First-principles data

NbSi2 thermal ALD (substrate: Si-terminated NbSi2(10-12), first pulse: Nb(N(CH3)2)5, second pulse: Si2H6), doses: 10 Pa for 2 s then 100 Pa for 10 s, with 5 s purges | a mean-field microkinetic model on rev-vdW-DF2 (worse than guessing on published processes) (remark: this model missed its lab check; growth from the precursor alone may be false; the model has no sink for the precursor's carbon, so any that stays limits growth; saturation is unsure, as dense layers rebuild the surface; no growth of NbSi2, with solid Si3N4 favoured; that may be false, as this functional puts deposition too far uphill; not yet steady) | net Nb growth per cycle (100 °C): 0.00 atoms/nm² | net Si growth per cycle (100 °C): 0.00 atoms/nm²